* anatase TiO$_{2}$, substitutional Ru on the Ti site (Ru$_{\mathrm{Ti}}$): r²SCAN with HSE06 band edges (remark: a further charge may be stable) highest stable charge 4 e
* α-GeTe in R3m, interstitial Ru: hybrid DFT (HSE06) (remark: a lower state may be missing; a further charge may be stable; a charge may not be stable; this method missed its lab check) highest stable charge 1 e